First-principles data

Within HSE06 + SOC, electrons in the conduction band of grumiplucite (Bi2HgS4) is found to have a 300 K Seebeck coefficient when doped to 1e+21 carriers per cubic centimeter of -1 μV/K.
Holes in Sr3SiO (space group Pnma) was studied in r2SCAN + SOC (remark: The undoped crystal's own electrons and holes change the coefficient by 10 μV/K or more up to 10¹⁸ per cm³ at 600 K and up to 10¹⁹ at 900 K, and the second set's often at heavier doping and lower temperature too. Those values hang on the gap, and on giving electrons and holes the same relaxation time. r2SCAN usually makes a gap too narrow. HSE06 gives these bands a gap of 0.71 eV), where its 300 K Seebeck coefficient when doped to 1e+21 carriers per cubic centimeter equals 27 μV/K.
Within HSE06 + SOC, electrons in Li2B2Se5 (space group C2/c) is found to have a 300 K Seebeck coefficient when doped to 1e+21 carriers per cubic centimeter of -30 μV/K.
Within r2SCAN + SOC, electrons in the conduction band of hP12-WB2 (remark: The undoped crystal's own electrons and holes change the coefficient by 10 μV/K or more up to 10²¹ per cm³ at 300 K, up to 10²¹ at 600 K and up to 10²¹ at 900 K, and the second set's often at heavier doping and lower temperature too. Those values hang on the overlap, and on giving electrons and holes the same relaxation time. r2SCAN can close a real gap) is found to have a 300 K Seebeck coefficient when doped to 1e+18 carriers per cubic centimeter of -3 μV/K, a 300 K Seebeck coefficient when doped to 1e+19 carriers per cubic centimeter of -3 μV/K and a 300 K Seebeck coefficient when doped to 1e+20 carriers per cubic centimeter of -3 μV/K.
Holes in PrZn3P3 (space group P63/mmc) was studied in HSE06 hybrid DFT, where its 300 K Seebeck coefficient when doped to 1e+18 carriers per cubic centimeter equals 446 μV/K, its 300 K Seebeck coefficient when doped to 1e+19 carriers per cubic centimeter equals 252 μV/K, its 300 K Seebeck coefficient when doped to 1e+20 carriers per cubic centimeter equals 83 μV/K and its 300 K Seebeck coefficient when doped to 1e+21 carriers per cubic centimeter equals 35 μV/K.
Within HSE06 + SOC, electrons in the conduction band of trigonal SiAs4Te7 (space group P-3m1, no. 164) is found to have a 300 K Seebeck coefficient when doped to 1e+18 carriers per cubic centimeter of -255 μV/K, a 300 K Seebeck coefficient when doped to 1e+19 carriers per cubic centimeter of -206 μV/K, a 300 K Seebeck coefficient when doped to 1e+20 carriers per cubic centimeter of -113 μV/K and a 300 K Seebeck coefficient when doped to 1e+21 carriers per cubic centimeter of -44 μV/K.
Hole carriers in orthorhombic Ag2HgSnSe2S2 (space group Fmm2, no. 42) was studied in HSE06 + SOC, where its 300 K Seebeck coefficient when doped to 1e+18 carriers per cubic centimeter equals 462 μV/K, its 300 K Seebeck coefficient when doped to 1e+19 carriers per cubic centimeter equals 271 μV/K, its 300 K Seebeck coefficient when doped to 1e+20 carriers per cubic centimeter equals 118 μV/K and its 300 K Seebeck coefficient when doped to 1e+21 carriers per cubic centimeter equals 74 μV/K.
Hole carriers in monoclinic FeRuTe4 (space group P2/m, no. 10) was studied in HSE06 + SOC, where its 300 K Seebeck coefficient when doped to 1e+18 carriers per cubic centimeter equals 416 μV/K, its 300 K Seebeck coefficient when doped to 1e+19 carriers per cubic centimeter equals 224 μV/K, its 300 K Seebeck coefficient when doped to 1e+20 carriers per cubic centimeter equals 77 μV/K and its 300 K Seebeck coefficient when doped to 1e+21 carriers per cubic centimeter equals 21 μV/K.
Hole carriers in orthorhombic HfP2 (space group Pnma, no. 62) was studied in HSE06 + SOC, where its 300 K Seebeck coefficient when doped to 1e+19 carriers per cubic centimeter equals 2 μV/K and its 300 K Seebeck coefficient when doped to 1e+21 carriers per cubic centimeter equals 7 μV/K.
Holes in Ca3B2S6 (space group C2/c) was studied in r2SCAN + SOC, where its 300 K Seebeck coefficient when doped to 1e+21 carriers per cubic centimeter equals 62 μV/K.
Electrons in the conduction band of half-Heusler TiPtSn (space group F-43m, no. 216) was studied in HSE06 + SOC, where its 300 K Seebeck coefficient when doped to 1e+18 carriers per cubic centimeter equals -629 μV/K, its 300 K Seebeck coefficient when doped to 1e+19 carriers per cubic centimeter equals -431 μV/K, its 300 K Seebeck coefficient when doped to 1e+20 carriers per cubic centimeter equals -237 μV/K and its 300 K Seebeck coefficient when doped to 1e+21 carriers per cubic centimeter equals -84 μV/K.
Hole carriers in trigonal Mg2Al2Te2S3 (space group P-3m1, no. 164) was studied in HSE06 + SOC, where its 300 K Seebeck coefficient when doped to 1e+21 carriers per cubic centimeter equals 18 μV/K.
Within r2SCAN + SOC, hole carriers in tetragonal Hf3Ir5B2 (space group P4/mbm, no. 127) (remark: The undoped crystal's own electrons and holes change the coefficient by 10 μV/K or more up to 10²¹ per cm³ at 300 K, up to 10²¹ at 600 K and up to 10²¹ at 900 K, and the second set's often at heavier doping and lower temperature too. Those values, of which some even have their sign reversed, hang on the overlap, and on giving electrons and holes the same relaxation time. r2SCAN can close a real gap. HSE06 gives these bands no gap) is found to have a 300 K Seebeck coefficient when doped to 1e+18 carriers per cubic centimeter of -1 μV/K, a 300 K Seebeck coefficient when doped to 1e+19 carriers per cubic centimeter of -1 μV/K, a 300 K Seebeck coefficient when doped to 1e+20 carriers per cubic centimeter of -1 μV/K and a 300 K Seebeck coefficient when doped to 1e+21 carriers per cubic centimeter of -1 μV/K.
Within HSE06 + SOC, electrons in BaMg5Si3 (space group Cmcm) is found to have a 300 K Seebeck coefficient when doped to 1e+21 carriers per cubic centimeter of -27 μV/K.
Within r2SCAN + SOC, electrons in the conduction band of monoclinic Nb2PdSe2S4 (space group C2/m, no. 12) (remark: The undoped crystal's own electrons and holes change the coefficient by 10 μV/K or more up to 10²¹ per cm³ at 300 K, up to 10²¹ at 600 K and up to 10²¹ at 900 K, and the second set's often at heavier doping and lower temperature too. Those values hang on the overlap, and on giving electrons and holes the same relaxation time. r2SCAN can close a real gap) is found to have a 300 K Seebeck coefficient when doped to 1e+18 carriers per cubic centimeter of -6 μV/K.
Electrons in the conduction band of orthorhombic TaPtS5 (space group Cmcm, no. 63) was studied in r2SCAN + SOC (remark: The undoped crystal's own electrons and holes change the coefficient by 10 μV/K or more up to 10²⁰ per cm³ at 300 K, up to 10²⁰ at 600 K and up to 10²¹ at 900 K, and the second set's often at heavier doping and lower temperature too. Those values, of which some even have their sign reversed, hang on the overlap, and on giving electrons and holes the same relaxation time. r2SCAN can close a real gap. HSE06 gives these bands no gap), where its 300 K Seebeck coefficient when doped to 1e+20 carriers per cubic centimeter equals 4 μV/K.
Hole carriers in tetragonal LaAuSb2 (space group P4/nmm, no. 129) was studied in r2SCAN + SOC (remark: The undoped crystal's own electrons and holes change the coefficient by 10 μV/K or more up to 10²¹ per cm³ at 300 K, up to 10²¹ at 600 K and up to 10²¹ at 900 K, and the second set's often at heavier doping and lower temperature too. Those values, of which some even have their sign reversed, hang on the overlap, and on giving electrons and holes the same relaxation time. r2SCAN can close a real gap. HSE06 gives these bands no gap), where its 300 K Seebeck coefficient when doped to 1e+18 carriers per cubic centimeter equals -12 μV/K, its 300 K Seebeck coefficient when doped to 1e+19 carriers per cubic centimeter equals -12 μV/K and its 300 K Seebeck coefficient when doped to 1e+20 carriers per cubic centimeter equals -14 μV/K.
Within HSE06 + SOC, hole carriers in tetragonal Ba3Zr2S7 (space group I4/mmm, no. 139) is found to have a 300 K Seebeck coefficient when doped to 1e+18 carriers per cubic centimeter of 556 μV/K, a 300 K Seebeck coefficient when doped to 1e+19 carriers per cubic centimeter of 360 μV/K and a 300 K Seebeck coefficient when doped to 1e+20 carriers per cubic centimeter of 179 μV/K.
Electrons in the conduction band of 21H-SiC (space group P3m1, no. 156) was studied in HSE06 + SOC, where its 300 K Seebeck coefficient when doped to 1e+18 carriers per cubic centimeter equals -434 μV/K, its 300 K Seebeck coefficient when doped to 1e+19 carriers per cubic centimeter equals -236 μV/K and its 300 K Seebeck coefficient when doped to 1e+20 carriers per cubic centimeter equals -58 μV/K.
Within HSE06 + SOC, holes in CaScO(AsO4) (space group C2/c) is found to have a 300 K Seebeck coefficient when doped to 1e+18 carriers per cubic centimeter of 722 μV/K, a 300 K Seebeck coefficient when doped to 1e+19 carriers per cubic centimeter of 523 μV/K, a 300 K Seebeck coefficient when doped to 1e+20 carriers per cubic centimeter of 329 μV/K and a 300 K Seebeck coefficient when doped to 1e+21 carriers per cubic centimeter of 147 μV/K.
Hole carriers in tetragonal Sc2Zr8O19 (space group P-4m2, no. 115) was studied in r2SCAN + SOC (remark: The holes are so heavy that they may hop rather than move in bands, which the calculation assumes), where its 300 K Seebeck coefficient when doped to 1e+21 carriers per cubic centimeter equals 92 μV/K.
Electrons in the conduction band of orthorhombic SrAl2Se4 (space group Cccm, no. 66) was studied in r2SCAN + SOC, where its 300 K Seebeck coefficient when doped to 1e+21 carriers per cubic centimeter equals -55 μV/K.
Hole carriers in monoclinic C4H14Li2O12P4 (space group C2/c, no. 15) was studied in HSE06 + SOC, where its 300 K Seebeck coefficient when doped to 1e+18 carriers per cubic centimeter equals 699 μV/K, its 300 K Seebeck coefficient when doped to 1e+19 carriers per cubic centimeter equals 501 μV/K, its 300 K Seebeck coefficient when doped to 1e+20 carriers per cubic centimeter equals 305 μV/K and its 300 K Seebeck coefficient when doped to 1e+21 carriers per cubic centimeter equals 117 μV/K.
Electrons in the conduction band of trigonal ZnS (space group P3m1, no. 156) was studied in HSE06 + SOC, where its 300 K Seebeck coefficient when doped to 1e+18 carriers per cubic centimeter equals -284 μV/K, its 300 K Seebeck coefficient when doped to 1e+19 carriers per cubic centimeter equals -111 μV/K and its 300 K Seebeck coefficient when doped to 1e+20 carriers per cubic centimeter equals -30 μV/K.